DFT results

With r2SCAN, we obtain for PtPaP [I41md] a magnetic moment of 0.00 Bohr magnetons per atom.
Calculations on SnCu2BaS4 [P3121] with r2SCAN yield a magnetic moment of 0.00 Bohr magnetons per atom.
Calculations on Cu12CsSe12 [Fmmm] with r2SCAN+rVV10 yield a magnetic moment of 0.00 Bohr magnetons per atom.
Calculations on NaNbSe2 [P63/mmc] with optB86b-vdW yield a magnetic moment of 0.00 Bohr magnetons per atom.
With HSE06, we obtain for Cu2La2O2SeS [P4mm] a magnetic moment of 0.00 Bohr magnetons per atom.
With r2SCAN, we obtain for TaSeS [P63mc] (remark: the magnetic order is undecided) a magnetic moment of 0.00 Bohr magnetons per atom.
Calculations on RuLi2P2 [P4/mbm] with r2SCAN (remark: the magnetic order is undecided) yield a magnetic moment of 0.00 Bohr magnetons per atom.
Calculations on TaSe3 [P21/m] with r2SCAN+rVV10 yield a magnetic moment of 0.00 Bohr magnetons per atom.
Calculations on BaCaCl8 [C2/m] with r2SCAN+rVV10 yield a magnetic moment of 0.00 Bohr magnetons per atom.
Calculations on Ta2N3 [Cmcm] with r2SCAN yield a magnetic moment of 0.00 Bohr magnetons per atom.
With r2SCAN+rVV10, we obtain for HgSrCs2Sb2 [Pmc21] a magnetic moment of 0.00 Bohr magnetons per atom.
With r2SCAN+rVV10, we obtain for LiGe2As3 [Cmc21] a magnetic moment of 0.00 Bohr magnetons per atom.